{"compound": "α-AlF3", "space_group": "R-3c", "system": "interstitial Mn", "method": "DD-RSH-CAM", "remark": "the guest may have taken a host atom's site", "distance from the Mn atom to its nearest neighbour, F (charge +5) [Å]": 1.73, "distance from the Mn atom to its nearest neighbour, F (charge +4) [Å]": 1.73, "distance from the Mn atom to its nearest neighbour, F (charge +3) [Å]": 1.76}